{"formula": "monoclinic HfO2", "sg": "P2_1/c, #14", "case": "C_O-La_Hf pair, charge 0, spin 1/2, on the O site with 4 Hf at a mean 2.20 Å, about C1 symmetry, nucleus: Hf with 6 O at 2.00 to 2.35 Å and 1 C at 2.13 Å, 2.13 Å from the atom with the most spin", "xc": "PBEsol on HSE06 geometries", "remark": "the isotropic part lacks core polarization", "¹⁷⁷Hf Fermi contact hyperfine interaction [MHz]": -13.0, "¹⁷⁷Hf anisotropic hyperfine parameter b (A∥ = a + 2b) [MHz]": 1.04}